Relaxed structures from a DFT study of these cases:
- the reaction Ag* + CO(g) → Ag(CO)* at a top Ag atom (originally bonded to 4 Cl) on AgCl(100)
- the reaction Ag(CO)* + Cl* → Ag vacancy + AgCl(CO)(g) at a top Ag atom (originally bonded to 4 Cl) on AgCl(100)
- the reaction Ag* + Cl* → Ag vacancy + AgCl(g) at a top Ag atom (originally bonded to 4 Cl) on AgCl(100)
- the reaction Ag* + Cl* + CO(g) → Ag vacancy + AgCl(CO)(g) at a top Ag atom (originally bonded to 4 Cl) on AgCl(100)
- the etch reaction AgCl(s) + CO(g) → AgCl(CO)(g) of bulk AgCl (Fm-3m)
- a top Ag atom (originally bonded to 4 Cl) carrying 1 CO on AgCl(100)

They can include metastable forms and reference structures, such as a clean host or a free molecule. Learned potentials proposed many of the starting structures, and made any amorphous part.

A slab (48 Ag, 1 C, 48 Cl and 1 O atoms), relaxed in r2SCAN+rVV10 with the first 24 atoms held:
98
Lattice="14.0213 0 0 5.3928 12.9428 0 0 0 27.5" pbc="T T F"
Cl 13.381 0.359 6.003
Cl 8.549 1.81 6.003
Cl 2.591 2.523 6
Cl 11.781 3.973 6.004
Cl 5.829 4.673 6.002
Cl 15.015 6.129 6.002
Cl 9.067 6.83 6.003
Cl 4.235 8.28 6.004
Cl 12.298 8.995 6
Cl 7.466 10.445 6.003
Cl 15.536 11.145 6.001
Cl 10.701 12.6 6.002
Ag 2.151 0.053 6.426
Ag 11.001 1.276 6.421
Ag 5.385 2.205 6.422
Ag 14.23 3.431 6.425
Ag 8.618 4.361 6.425
Ag 3.445 5.585 6.424
Ag 11.858 6.525 6.427
Ag 6.687 7.746 6.421
Ag 15.091 8.678 6.423
Ag 9.914 9.901 6.424
Ag 18.325 10.831 6.424
Ag 13.153 12.059 6.423
Ag 0.035 0.023 8.667
Ag 8.64 1.054 8.669
Ag 3.263 2.164 8.669
Ag 11.865 3.226 8.655
Ag 6.508 4.323 8.741
Ag 15.115 5.388 8.67
Ag 9.74 6.476 8.67
Ag 4.325 7.546 8.668
Ag 12.957 8.63 8.675
Ag 7.531 9.681 8.678
Ag 16.208 10.806 8.669
Ag 10.776 11.851 8.663
Cl 11.306 0.536 9.008
Cl 5.99 1.692 9.011
Cl 14.559 2.703 9.006
Cl 9.18 3.807 9.027
Cl 3.801 4.83 9.033
Cl 12.436 5.962 9.005
Cl 6.983 6.938 9.042
Cl 15.687 8.12 9.003
Cl 10.19 9.145 9.002
Cl 4.899 10.279 9.005
Cl 13.44 11.304 9
Cl 8.139 12.44 9.003
Cl 14.032 0.054 11.448
Cl 11.882 3.265 11.435
Cl 8.617 1.062 11.466
Cl 3.256 2.196 11.481
Cl 15.061 5.431 11.462
Cl 9.707 6.526 11.482
Cl 4.324 7.556 11.465
Cl 12.937 8.675 11.462
Cl 7.508 9.735 11.468
Cl 16.201 10.84 11.461
Cl 10.726 11.853 11.459
Ag 11.312 0.588 11.844
Ag 5.938 1.588 11.754
Ag 14.561 2.75 11.833
Ag 9.246 3.805 11.805
Cl 6.559 4.277 11.847
Ag 3.763 4.881 11.779
Ag 12.398 6.012 11.838
Ag 15.661 8.147 11.788
Ag 10.191 9.193 11.84
Ag 4.844 10.304 11.848
Ag 13.45 11.333 11.798
Ag 8.068 12.466 11.834
Ag 6.975 7.039 11.865
Ag 12.331 2.56 14.006
Ag 10.109 5.825 14.043
Ag 11.293 11.303 14.033
Ag 5.838 12.274 14.032
Ag 9.2 0.55 14.076
Ag 3.507 1.569 14.101
Ag 15.331 4.877 14.085
Ag 4.817 6.986 14.098
Ag 13.224 8.03 14.113
Ag 8.012 9.191 14.079
Ag 16.55 10.169 14.054
Ag 6.772 3.641 14.319
Cl 5.963 0.982 14.443
Cl 9.558 3.045 14.427
Cl 15.668 7.597 14.448
Cl 1.048 2.237 14.486
Cl 3.943 4.648 14.468
Cl 12.585 5.207 14.479
Cl 7.69 6.72 14.524
Cl 10.841 8.798 14.508
Cl 5.038 9.516 14.481
Cl 14.029 11.075 14.471
Cl 8.288 11.716 14.5
Cl 17.387 12.935 14.474
C 6.7 4.126 16.385
O 6.626 4.404 17.473

A slab (48 Ag, 1 C, 48 Cl and 1 O atoms), relaxed in r2SCAN+rVV10 with the first 24 atoms held:
98
Lattice="14.0213 0 0 5.3928 12.9428 0 0 0 27.5" pbc="T T F"
Cl 13.381 0.359 6.003
Cl 8.549 1.81 6.003
Cl 2.591 2.523 6
Cl 11.781 3.973 6.004
Cl 5.829 4.673 6.002
Cl 15.015 6.129 6.002
Cl 9.067 6.83 6.003
Cl 4.235 8.28 6.004
Cl 12.298 8.995 6
Cl 7.466 10.445 6.003
Cl 15.536 11.145 6.001
Cl 10.701 12.6 6.002
Ag 2.151 0.053 6.426
Ag 11.001 1.276 6.421
Ag 5.385 2.205 6.422
Ag 14.23 3.431 6.425
Ag 8.618 4.361 6.425
Ag 3.445 5.585 6.424
Ag 11.858 6.525 6.427
Ag 6.687 7.746 6.421
Ag 15.091 8.678 6.423
Ag 9.914 9.901 6.424
Ag 18.325 10.831 6.424
Ag 13.153 12.059 6.423
Ag 0.033 0.025 8.673
Ag 8.64 1.054 8.67
Ag 3.26 2.158 8.678
Ag 11.854 3.226 8.652
Ag 6.509 4.321 8.734
Ag 15.118 5.39 8.67
Ag 9.733 6.463 8.68
Ag 4.325 7.547 8.668
Ag 12.958 8.633 8.676
Ag 7.526 9.678 8.681
Ag 16.205 10.809 8.671
Ag 10.776 11.844 8.671
Cl 11.307 0.537 9.01
Cl 5.985 1.691 9.014
Cl 14.561 2.704 9.001
Cl 9.165 3.808 9.039
Cl 3.807 4.82 9.024
Cl 12.437 5.963 9.001
Cl 6.975 6.937 9.043
Cl 15.693 8.119 8.998
Cl 10.181 9.13 8.999
Cl 4.899 10.283 9.005
Cl 13.433 11.303 8.999
Cl 8.142 12.437 9.002
Cl 11.878 3.268 11.423
Cl 14.04 0.063 11.456
Cl 8.617 1.055 11.464
Cl 3.254 2.196 11.506
Cl 15.077 5.428 11.464
Cl 9.691 6.512 11.5
Cl 4.322 7.551 11.467
Cl 12.952 8.672 11.463
Cl 7.49 9.737 11.48
Cl 16.195 10.842 11.459
Cl 10.721 11.83 11.47
Ag 5.942 1.574 11.742
Ag 14.552 2.753 11.814
Ag 9.234 3.784 11.844
Ag 3.757 4.878 11.761
Ag 12.399 6.011 11.806
Ag 15.667 8.154 11.787
Ag 10.191 9.168 11.816
Ag 4.829 10.312 11.847
Ag 13.435 11.332 11.806
Ag 8.074 12.457 11.823
Ag 11.31 0.596 11.86
Cl 6.56 4.28 11.892
Ag 6.974 7.046 11.872
Ag 12.342 2.59 14.005
Ag 9.151 0.554 14.098
Ag 3.409 1.548 14.122
Ag 15.281 4.948 14.113
Ag 10.014 5.791 14.081
Ag 4.763 7.021 14.113
Ag 13.178 8.07 14.129
Ag 8.004 9.21 14.08
Ag 16.536 10.192 14.064
Ag 11.268 11.41 14.102
Ag 5.8 12.274 14.051
Cl 5.902 1.054 14.43
Cl 9.664 3.003 14.434
Ag 6.542 3.846 14.396
Cl 0.984 2.348 14.517
Cl 3.945 4.666 14.476
Cl 12.516 5.322 14.456
Cl 15.641 7.614 14.453
Cl 10.8 8.912 14.49
Cl 5.028 9.523 14.489
Cl 14.012 11.082 14.48
Cl 8.231 11.758 14.523
Cl 17.373 12.911 14.464
Cl 7.657 6.74 14.565
C 7.218 3.852 16.38
O 7.587 3.844 17.443

A slab (48 Ag, 1 C, 48 Cl and 1 O atoms), relaxed in r2SCAN+rVV10 with the first 24 atoms held:
98
Lattice="14.0213 0 0 5.3928 12.9428 0 0 0 27.5" pbc="T T F"
Cl 13.381 0.359 6.003
Cl 8.549 1.81 6.003
Cl 2.591 2.523 6
Cl 11.781 3.973 6.004
Cl 5.829 4.673 6.002
Cl 15.015 6.129 6.002
Cl 9.067 6.83 6.003
Cl 4.235 8.28 6.004
Cl 12.298 8.995 6
Cl 7.466 10.445 6.003
Cl 15.536 11.145 6.001
Cl 10.701 12.6 6.002
Ag 2.151 0.053 6.426
Ag 11.001 1.276 6.421
Ag 5.385 2.205 6.422
Ag 14.23 3.431 6.425
Ag 8.618 4.361 6.425
Ag 3.445 5.585 6.424
Ag 11.858 6.525 6.427
Ag 6.687 7.746 6.421
Ag 15.091 8.678 6.423
Ag 9.914 9.901 6.424
Ag 18.325 10.831 6.424
Ag 13.153 12.059 6.423
Ag 0.033 0.025 8.668
Ag 8.643 1.052 8.672
Ag 3.261 2.162 8.679
Ag 11.854 3.226 8.65
Ag 6.509 4.321 8.741
Ag 15.118 5.388 8.671
Ag 9.733 6.463 8.678
Ag 4.328 7.547 8.668
Ag 12.957 8.634 8.673
Ag 7.521 9.68 8.681
Ag 16.201 10.807 8.67
Ag 10.77 11.842 8.668
Cl 11.309 0.537 9.01
Cl 5.986 1.689 9.013
Cl 14.563 2.708 9.002
Cl 9.165 3.806 9.04
Cl 3.809 4.821 9.025
Cl 12.436 5.964 9.001
Cl 6.978 6.936 9.046
Cl 15.693 8.114 8.998
Cl 10.178 9.133 8.998
Cl 4.895 10.281 9.005
Cl 13.43 11.304 8.999
Cl 8.138 12.442 9.002
Cl 11.88 3.273 11.421
Cl 14.038 0.064 11.451
Cl 8.628 1.049 11.466
Cl 3.251 2.204 11.508
Cl 15.077 5.434 11.467
Cl 9.691 6.511 11.496
Cl 4.329 7.546 11.467
Cl 12.944 8.679 11.456
Cl 7.486 9.739 11.475
Cl 16.194 10.837 11.455
Cl 10.711 11.832 11.468
Ag 5.946 1.566 11.736
Ag 14.551 2.756 11.817
Ag 9.236 3.786 11.84
Ag 3.762 4.881 11.763
Ag 12.399 6.02 11.81
Ag 15.666 8.154 11.784
Ag 10.18 9.165 11.814
Ag 13.432 11.336 11.806
Ag 8.066 12.46 11.828
Ag 11.313 0.595 11.861
Cl 6.56 4.259 11.906
Ag 6.974 7.035 11.879
Ag 4.824 10.312 11.85
Ag 12.356 2.581 13.994
Ag 5.821 12.273 14.045
Ag 9.164 0.56 14.107
Ag 3.417 1.523 14.11
Ag 15.278 4.936 14.106
Ag 10.035 5.797 14.081
Ag 4.757 7.016 14.118
Ag 13.194 8.077 14.114
Ag 8.015 9.193 14.064
Ag 16.557 10.191 14.057
Ag 11.287 11.395 14.086
Cl 5.912 1.042 14.425
Cl 9.686 3.006 14.429
Ag 6.512 3.85 14.423
Cl 15.655 7.623 14.45
Cl 0.991 2.325 14.517
Cl 3.933 4.667 14.489
Cl 12.536 5.318 14.455
Cl 10.808 8.894 14.485
Cl 5.052 9.512 14.486
Cl 14.02 11.087 14.478
Cl 8.247 11.74 14.527
Cl 17.388 12.895 14.459
Cl 7.665 6.72 14.552
C 7.261 3.76 16.375
O 7.686 3.664 17.413

A slab (48 Ag, 1 C, 48 Cl and 1 O atoms), relaxed in r2SCAN+rVV10 with the first 24 atoms held:
98
Lattice="14.0213 0 0 5.3928 12.9428 0 0 0 27.5" pbc="T T F"
Cl 13.381 0.359 6.003
Cl 8.549 1.81 6.003
Cl 2.591 2.523 6
Cl 11.781 3.973 6.004
Cl 5.829 4.673 6.002
Cl 15.015 6.129 6.002
Cl 9.067 6.83 6.003
Cl 4.235 8.28 6.004
Cl 12.298 8.995 6
Cl 7.466 10.445 6.003
Cl 15.536 11.145 6.001
Cl 10.701 12.6 6.002
Ag 2.151 0.053 6.426
Ag 11.001 1.276 6.421
Ag 5.385 2.205 6.422
Ag 14.23 3.431 6.425
Ag 8.618 4.361 6.425
Ag 3.445 5.585 6.424
Ag 11.858 6.525 6.427
Ag 6.687 7.746 6.421
Ag 15.091 8.678 6.423
Ag 9.914 9.901 6.424
Ag 18.325 10.831 6.424
Ag 13.153 12.059 6.423
Ag 3.228 2.119 8.648
Ag 4.282 7.541 8.649
Ag 8.582 1.038 8.677
Ag 11.801 3.212 8.715
Ag 15.066 5.393 8.674
Ag 9.705 6.435 8.676
Ag 12.94 8.588 8.664
Ag 7.524 9.676 8.682
Ag 16.196 10.774 8.717
Ag 10.755 11.846 8.666
Ag 5.429 12.939 8.653
Ag 6.468 4.299 8.761
Cl 11.262 0.5 8.989
Cl 5.973 1.694 9.037
Cl 14.465 2.673 8.984
Cl 3.737 4.801 8.983
Cl 12.394 5.898 9.032
Cl 6.94 6.908 9.004
Cl 15.657 8.14 9.021
Cl 10.196 9.103 8.98
Cl 4.867 10.291 9.019
Cl 13.459 11.293 8.993
Cl 8.103 12.411 9.012
Cl 9.153 3.758 9.062
Cl 3.207 2.143 11.41
Cl 4.288 7.555 11.414
Cl 12.991 8.601 11.439
Cl 7.535 9.725 11.447
Cl 10.748 11.815 11.41
Cl 0.038 0.048 11.481
Cl 8.552 1.06 11.536
Cl 15.05 5.415 11.454
Cl 9.655 6.472 11.473
Cl 11.847 3.165 11.598
Cl 16.233 10.888 11.615
Ag 11.352 0.546 11.714
Ag 3.714 4.846 11.686
Ag 13.429 11.269 11.732
Ag 14.603 2.743 11.767
Ag 12.369 5.917 11.838
Ag 6.963 7.04 11.758
Ag 10.276 9.102 11.772
Ag 5.895 1.554 11.857
Ag 9.133 3.801 11.853
Cl 6.426 4.264 11.893
Ag 15.684 8.124 11.859
Ag 4.919 10.239 11.858
Ag 8.182 12.397 11.961
Ag 9.392 0.374 13.871
Ag 18.663 12.537 13.881
Ag 2.608 1.764 14.033
Ag 11.777 2.208 14.121
Ag 14.469 5.274 14.113
Ag 9.277 5.764 14.122
Ag 3.771 7.197 14.097
Ag 12.411 8.509 14.116
Ag 7.142 9.468 14.153
Ag 10.307 11.746 14.198
Ag 15.812 10.403 14.278
Cl 5.116 1.257 14.426
Ag 6.035 4.222 14.444
Cl 3.431 4.734 14.366
Cl 9.917 9.312 14.441
Cl 13.273 11.175 14.414
Cl 14.291 2.738 14.549
Cl 9.353 3.086 14.465
Cl 11.831 5.914 14.453
Cl 7.014 6.877 14.467
Cl 15.023 7.802 14.485
Cl 4.361 9.623 14.464
Cl 7.197 12.08 14.461
Cl 16.754 12.813 15.462
C 6.734 3.518 16.273
O 7.031 3.083 17.267

A molecule (1 Ag, 1 C, 1 Cl and 1 O atoms), relaxed in r2SCAN+rVV10:
4
pbc="F F F"
Ag 0.242 -0.596 0.276
Cl 1.002 -2.51 1.169
C -0.428 1.073 -0.5
O -0.816 2.033 -0.945
